At the r²SCAN level, a Zn atom (bonded to 3 O; 2.56 Å from the defect) at an O vacancy holding two H (charge +2; as one H on metal and a hydroxyl; the missing O was bonded to 1 Ga and 2 Zn; nearest metals Ga at 1.8 Å, Zn at 2.5 Å, Zn at 2.8 Å, In at 3.1 Å and Ga at 3.7 Å) in low-density non-crystalline InGaZnO4 (mass density 4.75 g/cm³) (remark: not checked against measurements; a learned potential made the glass; without the cell's charged background, about 0.2 eV higher per unit of positive charge; with the core hole its sign may differ) shows an initial-state Zn 1s binding-energy shift (relative to its element's mean in the defect-free film) of 1.17 eV and an initial-state Zn 1s binding-energy shift (relative to the same atom without the defect) of 0.26 eV.